Simulation summary

| Crystal | Symmetry | System | Functional | Remark | Result |
|---|---|---|---|---|---|
| dimerized silicon (100)-(2×1) with one Si–H bond per dimer atom | - | reaction Si-H* + BMe3 → Si-BMe2* + CH4 (ligand exchange on a hydrogen-ended surface), simulation box cross-sectional area: 1.18 nm2 | HSE06-D3(BJ)//r2SCAN+rVV10 | its k-points omit Γ, so the gap may be too wide | calculated thin-slab band gap including surface states before the reaction 2.12 eV; position of the slab's highest filled level on the vacuum scale prior to the reaction step -5.50 eV; pre-reaction slab LUMO (vs. vacuum) -3.38 eV; calculated band gap of the thin slab at the transition state (surface states included) 2.12 eV; calculated HOMO–LUMO gap of the thin slab after reaction (including surface states, any gaseous by-product removed) 2.12 eV; energy of the slab's highest occupied state with respect to vacuum after reaction and desorption of any gaseous byproduct -5.25 eV |
| rutile SnO2 | P42/mnm | Al on Sn's site next to N on O's site, charge +4, C1 symmetry, local vibrational mode: the 2nd highest of 6 found about its light atoms, an asymmetric O-N-O stretch | DFT-r2SCAN | the defect has a further local mode, which wasn't calculated | proportion of the vibrational mode's kinetic energy localised on the nitrogen of the defect 0.66; fractional contribution to the kinetic energy of the mode from one oxygen atom located 1.27 Å from the defect nitrogen 0.24; fractional contribution to the kinetic energy of the mode from one oxygen atom located 1.26 Å from the defect nitrogen 0.08; angle between the c axis and the displacement of the defect N atom 44 deg |
| zinc-blende Si0.5Ge0.5 | - | substitutional Ag on the Si site (AgSi), an ordered alloy, charge -1, spin 1, about C3v symmetry, nucleus: Ge with 4 Si at 2.39 to 2.40 Å, 6.12 Å from the atom with the most spin, mean of 3 alike | DD-PBE0 on HSE06 geometries | the ground state is unsure; the isotropic part lacks core polarization | isotropic ⁷³Ge hyperfine constant -3.17 MHz; ⁷³Ge dipolar hyperfine constant T (A∥ = a_iso + 2T) -0.64 MHz |
| wz-AlN:Sr,Si with 8.33% Sr and 8.33% Si as percentages of all cation sites | - | zero stress, single Al40Sr4Si4N48 SQS, homogeneous polarization switching via the nonpolar h-BN-like phase | DFT (LDA) | the same calculation in r2SCAN+rVV10 missed its lab check; real films switch at far lower fields | intrinsic coercive field from the maximum slope of the switching path, forward 33.4 MV/cm; homogeneous-switching coercive field from the path's steepest slope, backward 33.9 MV/cm |
| amorphous ternary oxide containing indium and gallium in a mole ratio of 1 to 5 | - | Ga atom (bonded to 4 O and 1 H; to 5 O without the defect; 2.02 Å from the defect) at an O vacancy holding two H (charge +2; as one H on metal and a hydroxyl; the missing O was bonded to 3 Ga; nearest metals Ga at 1.8 Å, Ga at 2.1 Å, Ga at 2.1 Å, Ga at 3.1 Å and Ga at 3.6 Å) | DFT-r2SCAN | such values missed their lab check; a learned potential made the glass | ⁷¹Ga quadrupolar coupling constant C_Q -28.6 MHz; asymmetry ηQ of the quadrupole coupling tensor 0.47 |
| amorphous ternary oxide containing indium and zinc in a mole ratio of 1 to 1 | - | In atom (bonded to 6 O; 3.54 Å from the defect) at interstitial H (charge -1; as H on metal; nearest metals Zn at 1.7 Å, Zn at 1.8 Å, Zn at 2.8 Å, Zn at 3.1 Å and In at 3.5 Å) | HSE06 on r2SCAN geometries | such values missed their lab check, which had only other elements; a learned potential made the glass; usually not the lowest form at this charge | indium-115 quadrupolar coupling C_Q -133 MHz |
| amorphous In-Zn oxide (In:Zn = 1:2) | - | O atom (neighbours Zn at 1.96 Å (which has 4 O), Zn at 1.99 Å (4 O), Zn at 1.99 Å (5 O), In at 2.19 Å (4 O); 2.51 Å from the defect) at an O vacancy with one H 2.9 Å away (charge -1; as H on metal; the missing O was bonded to 1 In and 3 Zn; the metals nearest to the vacant site are Zn at 1.5 Å, Zn at 1.6 Å, Zn at 1.9 Å, In at 2.7 Å and In at 2.9 Å) | LAK on r2SCAN geometries | such values missed their lab check; a learned potential made the glass; metals trap two of the electrons, and in HSE06 such forms are almost never as stable as charge +1 | ¹⁷O QCC (C_Q) -2.38 MHz; asymmetry ηQ of the quadrupole coupling tensor 0.51 |
| ordered Hf0.5Zr0.5O2 | Pc, monoclinic | pair made of substitutional Sc on the Hf site and substitutional Ta on the Hf site (ScHf–TaHf), ordered alloy, ground-state structure in each charge state | DFT-r2SCAN | the supercell may bias an open shell's anisotropy; not checked against measurements | formation energy shift per percent of tensile biaxial (001) strain, q = +1, at EF = EV 73 meV/%; formation energy strain slope, uniaxial tension ∥ [100], q = +1, EF − E_VBM = 0 25 meV/% |
| tetragonal (P4mm) PbTiO3(001) sandwiched between short-circuited Al(001) electrodes | - | N = 16 cation planes, terminations TiO2 (bottom) and PbO (top), Al electrodes, fcc, in-plane lattice set by the film, sharp interfaces, single domain, P toward the top interface, planes indexed from the interface that P points away from | r2SCAN+rVV10 | not checked against measurements | average Bader charge of the cations in cation plane 1 2.18 e; average Bader charge of the cations in cation plane 2 1.42 e; average Bader charge of the cations in cation plane 3 2.26 e; average Bader charge of the cations in cation plane 4 1.42 e; average Bader charge of the cations in cation plane 5 2.27 e; average Bader charge of the cations in cation plane 6 1.42 e |
| hydroxylated m-ZrO2(-111) slab with 4.5 bridge-bonded OH per nm² of surface | - | surface Zr atom (bonded to 6 O, and to F of the adsorbate; 1.5 Å below the adsorbate-free surface's top heavy atom; one of 2 alike) beside intact adsorbed SiF4, adsorbed at an areal density of 0.75/nm² | PBEsol ΔSCF on r2SCAN+rVV10 geometries | its lab check passed, but had no case like this; its calibration, in a metal, may not carry over; a bond of the surface opens; less sure for a transition metal in a compound | BE(Zr 3d5/2) relative to E_vac of the surface prior to adsorption (single-line experimental calibration) 185.98 eV |
| Si–Si cleavage step in silicon wet etching by aqueous HF2⁻ with NH4⁺ (cluster model SiHF2-SiH3) | - | reactants plus 3 explicit H2O, preformed etchant complex conc. 1 M, associative mechanism | DLPNO-CCSD(T)/CBS//B3LYP-D4 plus ωB97M-V/SMD solvation | this method missed its lab check | activation free energy at 25 °C (largest rise from the reactants or any earlier minimum) 75.0 kJ mol⁻¹; lg(k/s⁻¹) per bond from Eyring theory at 25 °C and c(preassociated etchant) = 1 mol/L -0.4 |
| an extra F atom in amorphous Ru72B28 | - | in one cell, at the highest saddle of the easiest endless path, with nearby atoms Ru 2.05, B 2.18, Ru 2.23, Ru 2.26, Ru 2.27, Ru 2.48 Å away, without zero-point energy | RPBE on rescaled r2SCAN geometries | not checked against measurements; for H in metallic glasses such barriers are mostly above the measured ones; a learned potential made the glass | permeability activation energy EΦ per atom referenced to F2(g) 1.73 eV |